Task: estimate the RPBE//r2SCAN+rVV10 result for the reaction BH3(g) → BH2* + H* (dissociative adsorption) at two neighbouring top atoms (bare C and bare C) on otherwise H-covered 4H-SiC(000-1) (0.98 nm² surface cell) (remark: not checked against measurements).
Answer: binding energy before reaction (negative if bound) -1.09 eV and reaction energy relative to the separated reactants -4.09 eV

Q: What does r2SCAN+rVV10 give for the etch step CH3F(g) → CH3 (on 1 Si) + F (on 1 Si) (CH3F breaking its C-F bond) on dimer-reconstructed clean (100) surface of silicon, p(2×2) with buckled dimers (1.18 nm² surface cell) (remark: not checked against measurements)?
A: The initial-state adsorption energy E_ads (negative values indicate binding) is -0.49 eV and the reaction energy from the separated reactants to the product is -3.80 eV.

Q: What does RPBE//r2SCAN+rVV10 give for the reaction O-SiH(NMe2)2* + NH3 → O-SiH(NH2)(NMe2)* + HNMe2 (co-reactant's ligand exchange; following O-H* + SiH(NMe2)3 → O-SiH(NMe2)2* + HNMe2; the grafted Si is bonded to one O of the surface) on α-cristobalite SiO2(101) with 4.9 single Si-OH groups per nm² (1.63 nm² surface cell) (remark: not checked against measurements)?
A: The binding energy before reaction (negative if bound) is -0.33 eV, the energy of the separated products relative to the separated reactants is -0.24 eV, the ΔE_rxn from the separated reactants to the separated products, at the most favourable site found is -0.23 eV, the energy of reaction from isolated reactants to adsorbed products, before any product desorbs is -0.38 eV and the desorption energy E_des (gaseous product) is 0.14 eV.

Task: estimate the RPBE//r2SCAN+rVV10 result for the reaction SiH3CH3(g) → SiH2CH3* + H* (dissociative adsorption) at the two atoms of one dimer (bare Ge and bare Ge) on clean Si0.75Ge0.25(001)-(2×1) surface of a layer commensurate with the silicon lattice (−1.0% in-plane strain) (2.36 nm² surface cell) (remark: not checked against measurements; one random arrangement of the alloy).
Answer: binding energy before reaction (negative if bound) 0.13 eV and reaction energy relative to the separated reactants -0.85 eV

Task: estimate the HSE06-D3(BJ)//r2SCAN+rVV10 with a CCSD(T) cluster correction result for the reaction N-H* + SiMe3(NHSiMe3) → N-SiMe2(NHSiMe3)* + CH4 (first ligand exchange) on β-Si3N4(0001) surface with 6.0 NH2/nm² and 6.0 NH/nm² (1.50 nm² supercell) (remark: not checked against measurements).
Answer: initial-state adsorption energy ΔE_ads (negative if energetically favourable) -0.68 eV, reaction energy with reactants and products at infinite separation -1.47 eV, E(adsorbed products before desorption) − E(separated reactants) -1.66 eV and desorption energy of the gaseous byproduct 0.19 eV

Task: estimate the r2SCAN+rVV10 result for the etch step (*Ge)(*Si)(*SiCl)GeCl + HCl(g) → (*Si)(*SiCl)GeCl2 + *GeH (HCl breaking the Ge-Ge back bond) on chlorine-passivated Si0.5Ge0.5(100)-2×1 surface with a single Cl bonded to every dimer atom (at the Ge that starts bonded to Cl at 2.16, Si at 2.40, Si at 2.47 and Ge at 2.44 Å, whose 2.44 Å bond breaks, 1.22 nm² cell) (remark: not checked against measurements; one random arrangement of the alloy).
Answer: binding energy of the reactant to the surface (negative if bound) -0.17 eV and reaction energy from separated reactants to product 0.55 eV

Q: What does r2SCAN+rVV10 give for the reaction SiH2Cl2(g) → SiH2Cl* + Cl* (dissociative adsorption; the two halves go to facing atoms of two dimer rows) at whichever two nearby dimer atoms give the lowest path (bare Ge and bare Ge) on clean (001) surface of germanium with 2×1 periodicity (2.56 nm² surface cell) (remark: not checked against measurements)?
A: The binding energy before reaction (negative if bound) is -0.53 eV and the reaction energy relative to the separated reactants is -1.17 eV.